Calculated properties

When the (11-20) surface of Ti2Cr2CN3 (R-3m) (5.9 Å film) is calculated with PBEsol (remark: doubtful), the magnetic moment is 0.00 μB per atom.
When an atomically thin sheet of CrPO5 (P4/n) (2L) is calculated with optPBE-vdW, the magnetic moment is 0.14 μB per atom.
When the (11-20) MgCrF6 surface (P312) (12.0 Å thick layer) is calculated with PBEsol, the magnetic moment is 0.25 μB per atom.
When V3CrSe8 (R-3m) is calculated with rVV10, the magnetic moment is 0.12 μB per atom.
When the (11-20) chromium aluminium carbide surface (R3m) (4.2 Å thick layer) is calculated with r2SCAN, the magnetic moment is 0.51 μB per atom.
We ran PBEsol on the (010) Mn4GaAl5 surface (C2/m) (7.9 Å thick layer) and found that its magnetic moment is 1.00 μB per atom.
When Co2PdNi (I-4m2) is calculated with HSE06 (remark: doubtful: the cells may be in different spin or electronic states, so their differences needn't come from the stated change), the magnetic moment is 1.34 μB per atom.
We ran r2SCAN on the (110) surface of Fe8Ni (I4/mmm) (11.9 Å film) and found that its magnetic moment is 2.56 μB per atom.
We ran PBEsol on a (001) slab of IrPt (ca. 8 Å thick, outermost iridium exchanged for cobalt) and found that its magnetic moment is 0.58 μB per atom.
When the (110) surface of BaRu2O8 (C2/m) (14.1 Å film) is calculated with LDA, the magnetic moment is 0.17 μB per atom.
When USb (Fm-3m) is calculated with PBEsol+SOC, the magnetic moment is 1.07 μB per atom.
We ran PBEsol on the (010) MnFe7 surface (Cmmm) (5.9 Å thick layer) (remark: doubtful) and found that its magnetic moment is 2.25 μB per atom.
When Ni3RuCo4Si3Ge (Pm) is calculated with HSE06, the magnetic moment is 0.52 μB per atom.
We ran r2SCAN on Fe2Rh8PtAuGa4 (I4/mmm) (remark: doubtful: it relaxed to a cell whose proportions differ from the given one's by over 8%) and found that its magnetic moment is 0.69 μB per atom.
We ran PBEsol on V2TiMoO8 (Immm) and found that its magnetic moment is 0.30 μB per atom.
When a (001) slab of MoCo2 (approximately 8 Å in thickness, {0001}-oriented in the parent hexagonal frame, aluminum in place of the outermost cobalt) is calculated with vdW-DF2, the magnetic moment is 0.09 μB per atom.
We ran rev-vdW-DF2 on FePd2Ni6 (C2/m) and found that its magnetic moment is 0.81 μB per atom.
When the (101) Mn2GeSe4 surface (I-42m) (5.1 Å thick layer) is calculated with r2SCAN (remark: not the ground state), the magnetic moment is 1.43 μB per atom.
When the (11-20) V2CoNi2Si4 surface (P3m1) (3.8 Å thick layer) is calculated with PBEsol, the magnetic moment is 0.50 μB per atom.
We ran LDA on RuPdPtO6 (P312) and found that its magnetic moment is 0.20 μB per atom.
When the (110) MnRh2Ga surface (Fm-3m) (4.2 Å thick layer) is calculated with PBEsol+SOC (remark: doubtful), the magnetic moment is 1.10 μB per atom.
We ran HSE06 on FePtNi (C2) and found that its magnetic moment is 1.50 μB per atom.
We ran HSE06 on europium(III) oxybromide (P4/nmm) and found that its magnetic moment is 2.00 μB per atom.
When a (11-20) slab of Rh2CoAl (ca. 8 Å thick, outermost aluminum exchanged for nickel) is calculated with PBEsol, the magnetic moment is 0.46 μB per atom.